First-principles data

[r2SCAN+rVV10] a shorted capacitor of polar (Pca21) Hf0.5Zr0.5O2 (001) between Ti-ended TiN(111) electrodes, 8 cation planes thick, ordered alloy, rock-salt TiN strained to fit the film, abrupt single-domain model, polarization counted from cubic fluorite, polarized from bottom to top, with one O vacancy between cation planes 2 and 3 from the bottom, on a site that is threefold in the bulk, one per 79 Å², neutral cell (remark: not checked against measurements; the film became distorted at an interface): distance from the emptied site to the nearest Zr (after relaxation) = 2.19 Å, distance from the emptied site to the nearest O (after relaxation) = 2.33 Å, distance from the emptied site to the nearest Hf (after relaxation) = 1.87 Å